{"compound": "MgSc4Ag5", "space_group": "P4/mmm", "system": "(110) surface, 9.4 Å film", "method": "HSE06 hybrid DFT", "theoretical energy gap [eV]": 0.00}